triclinic C7H6FN3O4S2 (P1, no. 1) by DSH => calculated direct band gap 6.541 eV
orthorhombic BaTi4O9 (Pmmn, no. 59) by HSE => calculated direct band gap 4.639 eV
triclinic C5H5N3O (P-1, no. 2), under 4 GPa pressure by HSE06+D3(BJ) => calculated direct band gap 3.587 eV
GaAl4B3N8 (P3m1) by N12-SX => calculated direct band gap 2.653 eV
CO2 (R-3m) by DFT-LDA => calculated direct band gap 7.407 eV
orthorhombic CH4N2Se (P21212, no. 18) by HSE06+D3 => calculated direct band gap 4.383 eV
tetragonal K2CdTiO4 (I-4, no. 82), under +2.25% shear between [001] and [110] by GGA-PBEsol => calculated direct band gap 3.312 eV
monoclinic C7H8Cl2O4 (C2, no. 5), under 2 GPa pressure by r2SCAN0 => calculated direct band gap 6.334 eV